DFT results

* Ag3SO4 (space group Fm-3m): r²SCAN formation energy -0.90 eV/atom
* Mg$_2$Al$_2$S$_5$ (space group P$\bar{3}$m1), (0001) slab: r²SCAN ionization energy 5.55 eV